DFT results

monoclinic HfO2 in P21/c, W on Hf's site next to a vacancy of Hf, in its lowest form at each charge | HSE06 (remark: the supercell may bias an open shell's anisotropy; it may have changed its form; not checked against measurements) | strain-induced shift in formation energy under -2% in-plane biaxial strain on (001), q = -3, EF = E_VBM 239 meV
beta-silicon nitride, complex formed by a Si vacancy defect and a Ge atom occupying a Si lattice site, lowest-energy structure taken separately for each charge | HSE06 (remark: the supercell may bias an open shell's anisotropy; it may have changed its form; not checked against measurements) | strain-induced shift in formation energy under -2% in-plane biaxial strain on (001), q = -1, EF = E_VBM -113 meV
wurtzite zinc(II) oxide in P63mc, no. 186, complex formed by a F atom occupying an O lattice site and a Cu atom occupying a Zn lattice site, lowest-energy structure taken separately for each charge | HSE06 (remark: it may have changed its form; not checked against measurements) | ΔE_form (-2% biaxial strain, (001) plane, q = 0) 91 meV
α-quartz SiO2 in P3221, As on Si's site next to B on Si's site, in its lowest form at each charge | HSE06 (remark: it may have changed its form; not checked against measurements) | ΔE_form (-2% biaxial strain, (001) plane, q = 0) -143 meV
2H-aluminum nitride, complex formed by an O atom occupying a N lattice site and a C atom occupying a N lattice site, lowest-energy structure taken separately for each charge | HSE06 (remark: it may have changed its form; not checked against measurements) | strain-induced shift in formation energy under -2% in-plane biaxial strain on (001), q = +1, EF = E_VBM -21 meV
monoclinic ZrO2 in P21/c, La on Zr's site, in its lowest form at each charge | HSE06 (remark: it may have changed its form; not checked against measurements) | strain-induced shift in formation energy under -2% in-plane biaxial strain on (001), q = -1, EF = E_VBM 498 meV
hexagonal gallium(III) nitride, Cu atom occupying a Ga lattice site, lowest-energy structure taken separately for each charge | HSE06 (remark: a doubtful electronic state; it may have changed its form; not checked against measurements) | strain-induced shift in formation energy under -2% in-plane biaxial strain on (001), q = -1, EF = E_VBM -39 meV
A-lanthana, Y atom occupying a La lattice site, lowest-energy structure taken separately for each charge | HSE06 (remark: the supercell may bias an open shell's anisotropy; it may have changed its form; not checked against measurements) | strain-induced shift in formation energy under -2% in-plane biaxial strain on (001), q = +1, EF = E_VBM -26 meV
4H-silicon carbide, complex formed by an O atom occupying a C lattice site and a B atom occupying a C lattice site, lowest-energy structure taken separately for each charge | HSE06 (remark: a charge isn't stable at this strain; not checked against measurements) | ΔE_form (-2% biaxial strain, (001) plane, q = 0) 413 meV